Calculated properties

Compound & Case & Theory & Remark & Log10 of the uptake rate on Mo(110) over that on SiO2 (150 °C) & Log10 of the uptake rate on Mo(110) over that on SiO2 (250 °C) & Log10 of the uptake rate on Mo(110) over that on SiO2 (350 °C) \\
\hline
bare Mo(110) versus amorphous SiO2 with 4.1 OH per nm² & initial uptake of (tert-butylimido)tris(dimethylamido)tantalum with no inhibitor, precursor at 10 Pa & transition-state theory on rev-vdW-DF2//r²SCAN+rVV10 (no better than guessing on published processes) & this method missed its lab check on sticking probabilities; first steps on ideal surfaces, not a film's selectivity; one patch of a glass that a learned potential made; the slab has a lower form; this approach missed its lab check on selectivity; uptake on Mo(110) may be too high & 0.0 & 0.0 & 0.1 \\